the CsCl-type RhAl(110) / Si-terminated fluorite NiSi2(111) junction (listed from the bottom up, strained by up to 1.4%, each crystal's close-packed rows turned from the last one's by 9°) was studied in LAK + Landauer transport (remark: the same calculation in r2SCAN missed its lab check on sharp joins of pure metals; an idealized interface), where its area-specific resistance equals 4.81 fΩ m², its average reflection probability for electrons incident from the lower RhAl equals 64.3 %, its mean electron reflection probability for incidence from the upper NiSi₂ equals 73.8 % and its Landauer conductance per unit cross-sectional area equals 0.1436 ×10¹⁵ S/m².
Within LAK + Landauer transport, the bcc Mo(110) / Zr-terminated CrB-type ZrSi(010) junction (listed from the bottom up, matched at 12:6 surface cells, strained by up to 1.7%, close-packed rows parallel) (remark: the same calculation in r2SCAN missed its lab check on sharp joins of pure metals; an idealized interface) is found to have an area-specific resistance of 4.15 fΩ m², a R̄ (incident from bottom Mo) of 85.7 %, a mean electron reflection probability for incidence from the upper ZrSi of 45.3 % and a Landauer conductance per unit cross-sectional area of 0.1577 ×10¹⁵ S/m².
the fcc Au(111) / bcc W(110) junction (stacking listed from the bottom, 14:15 coincidence supercell, up to 1.3% strain, close-packed rows aligned) was studied in PBEsol+SOC + Landauer transport (remark: the same calculation in r2SCAN missed its lab check; an idealized interface), where its area-specific resistance equals 3.00 fΩ m², its R̄ (incident from bottom Au) equals 72.2 %, its ⟨R⟩ for electrons impinging from the top W lead equals 68.7 % and its Landauer conductance per unit cross-sectional area equals 0.2348 ×10¹⁵ S/m².
the [11̄00](112̄4) symmetric tilt GB (tilt axis, then GB plane) in hcp Os was studied in r2SCAN + Landauer transport (remark: this method missed its lab check; may not be converged), where its area-specific resistance equals 1.19 fΩ m², its mean electron reflection probability equals 63.7 % and its Landauer conductance per unit cross-sectional area equals 0.5348 ×10¹⁵ S/m².